Au₆In₅ (C2/m) was studied in DFT-PBEsol, where its In-site bond distance averaged over the first neighbor shell equals 2.922 Å.
In4N2PAs (Cm) was studied in DFT-r2SCAN, where its In-site bond distance averaged over the first neighbor shell equals 2.307 Å.
Bi₄In₄Se₈TeS₃ (Pm) was studied in rev-vdW-DF2, where its In-site bond distance averaged over the first neighbor shell equals 2.792 Å.
Within DFT-r2SCAN, La₂PdPtIn₂N₂ (P2₁/m) is found to have an In-site bond distance averaged over the first neighbor shell of 2.245 Å.
YIn₄ (P2₁/m) was studied in DFT-PBEsol (remark: doubtful: a label or description may not fit the structure that was computed), where its In-site bond distance averaged over the first neighbor shell equals 3.172 Å.
Within DFT-r2SCAN, Ru₇In₃ (C2/m) is found to have an In-site bond distance averaged over the first neighbor shell of 2.874 Å.
Ca2In3Cu2 (C2/m) was studied in DFT-r2SCAN, where its In-site bond distance averaged over the first neighbor shell equals 3.103 Å.